{"formula": "Ba3Ag3Cd2", "sg": "Cmcm", "xc": "DFT-r2SCAN", "volume per atom [Å³ per atom]": 31.8}
{"formula": "Na₂GeSe₃", "sg": "No. 14", "xc": "r²SCAN+rVV10", "formation energy from the elements [eV/atom]": -0.89}
{"formula": "Mo₅HgB₄", "sg": "No. 47", "xc": "DFT-r2SCAN", "net magnetization [Bohr magnetons per atom]": 0.00}
{"formula": "Ti3NiZn2", "sg": "P4/mmm", "xc": "r²SCAN+rVV10", "volume per atom [Å³ per atom]": 14.6}